Ru(PF3)2 on Al-terminated RuAl(100) by rev-vdW-DF2 => nearest surface Al distance from adsorbate Ru 2.55 Å, minimum Ru-Ru bond length between adsorbate and surface 2.99 Å, nearest surface Al distance from adsorbate P 2.93 Å, Ru–P bond length in the adsorbate 2.19 Å, maximum F–P bond distance in the adsorbate 1.61 Å